Relaxed structures from a DFT study of the aqueous cleavage of the Si-Sn bond of SiH2(OH)-SnH3 (a cluster model of SiGeSn) by HF2⁻; 3 further explicit waters

They can include metastable forms and fragments. Learned potentials proposed many of the starting structures.

An intermediate (2 F, 13 H, 4 O, 1 Si and 1 Sn atoms, charge -1, singlet), relaxed in B3LYP-D4 in a continuum of water:
21
pbc="F F F"
O -1.249 1.74 0.648
Si -0.081 1.401 -0.724
Sn -1.22 -0.853 -1.339
F 1.123 1.094 -2.067
F -3.575 1.906 0.229
O -0.495 -0.134 2.552
O 2.745 -0.807 -1.037
O 1.386 -1.662 1.23
H -1.079 1.124 1.4
H -0.542 2.619 -1.436
H 1.068 1.459 0.214
H -0.174 -2.051 -2.018
H -2.021 -1.639 -0.023
H -2.462 -0.654 -2.531
H -2.526 1.821 0.422
H -0.037 0.29 3.293
H 0.205 -0.654 2.085
H 2.203 -0.125 -1.497
H 2.785 -1.551 -1.657
H 2.079 -1.984 1.826
H 1.867 -1.339 0.43
